DFT results

Mg$_4$ZnSe$_5$ (R-3m, #166) was studied in WC, where its ΔH$_f$ equals -1.09 eV/atom.
Au$_5$NiAs (P4/mmm, #123) was studied in HSE06 (remark: doubtful: it includes the strain energy of another functional's geometry), where its ΔH$_f$ equals 0.20 eV/atom.
SnGe3C6 (Imm2) was studied in MS0 (remark: doubtful: it includes the strain energy of another functional's geometry), where its ΔH$_f$ equals 0.80 eV/atom.
Within PET-OMat-S (machine-learned potential), KTiTe$_2$ (R3m, #160) is found to have a ΔH$_f$ of -0.84 eV/atom.
Ag$_2$CuSbS$_4$ (I-42m, #121) was studied in PET-MAD-S 1.6 (machine-learned potential), where its ΔH$_f$ equals -0.22 eV/atom.
Within GAM, Au$_5$Cu$_3$ (P4/mmm, #123) (remark: doubtful: it relaxed to a cell whose proportions differ from the given one's by over 8%) is found to have a ΔH$_f$ of -0.02 eV/atom.
Within PET-OMat-S (machine-learned potential), CoAg$_2$Cu$_2$ (I4/mmm, #139) is found to have a ΔH$_f$ of 0.16 eV/atom.
SnGe$_2$Br$_6$ (C2/m, #12) was studied in LDA, where its ΔH$_f$ equals -0.90 eV/atom.
Within vdW-DF2, Mg$_2$LaSi$_2$ (P4/mmm, #123) is found to have a ΔH$_f$ of -0.38 eV/atom.
Within MS2, MgZrIrCo (P-43m, #215) (remark: doubtful: it includes the strain energy of another functional's geometry) is found to have a ΔH$_f$ of -0.49 eV/atom.
CrCo$_6$Sn (P4/mmm, #123) was studied in PBEsol (remark: doubtful), where its ΔH$_f$ equals 0.05 eV/atom.
Within r2SCAN, Ca4NiCu3 (Pmm2) (remark: doubtful: it includes the strain energy of another functional's geometry) is found to have a ΔH$_f$ of -0.09 eV/atom.
Nb$_6$InSn (Pm-3, #200) was studied in r²SCAN+rVV10 (remark: doubtful: it includes the strain energy of another functional's geometry), where its ΔH$_f$ equals -0.15 eV/atom.
Within BEEF-vdW, TiNbS4 (C2/m) (remark: doubtful: it includes the strain energy of another functional's geometry) is found to have a ΔH$_f$ of -1.00 eV/atom.
BiTiO$_3$ (P6$_3$/mmc, #194) was studied in MS-PBEl (remark: doubtful: it includes the strain energy of another functional's geometry), where its ΔH$_f$ equals -1.82 eV/atom.
Within r2SCAN, BFN (Ba$_2$FeNbO$_6$) (P4/mmm, #123) (initial space group Cm) is found to have a ΔH$_f$ of -2.86 eV/atom.